r2SCAN+rVV10 gives polar orthorhombic Hf0.5Zr0.5O2 (space group 29) with cation-site Er at 6.25% and compensating O vacancies on 1.56% of the O sublattice ((001) film, in-plane biaxial strain +2%, a single quasi-random Hf15Zr15Er2O63 configuration) an average Bader charge of Er of 2.21 e, an average Bader charge of Hf of 2.73 e, an average Bader charge of Zr of 2.69 e and an average Bader charge of O of -1.36 e.